First-principles data

## α-cristobalite SiO2(101) with 4.9 single silanols per nm², band of the bend of OH bonded to Si (mixed with the Si-O stretch of OH bonded to Si; motion of the slab's own bonds; the 3rd highest in wavenumber of 3 such; one mode per cell) at the reacting site after the step Ta-O-H* + HfCl4 → Ta-O-HfCl3* + HCl (earlier: TaCl5 binds at O-H and loses Cl as HCl, then H2O replaces the grafted group's Cl with OH, releasing HCl (four times)), 1.6 nm² cell
r2SCAN+rVV10 results
remark: the product may have lower forms
proportion of the band due to the named motion: 64 %